First-principles data

A (001) slab of LaNiBN (P4/nmm) (slab thickness = 22.1 Å) was studied in r²SCAN, where its density of states within about 0.2 eV of the Fermi level equals 0.490 states/eV per atom.